Within r2SCAN+rVV10, the reaction Si2H6(g) → SiH3* + SiH3* (dissociative adsorption; SiH3 goes to the Ga atom and SiH3 to the As atom) at two bonded surface atoms (bare Ga and bare As) on clean (110)-oriented GaAs surface (slab model with a 1.35 nm² lateral cell) is found to have a Bader charge of the reacting As atom at the transition state of -0.84 e and a Bader charge of the reacting Ga atom at the transition state of 0.80 e.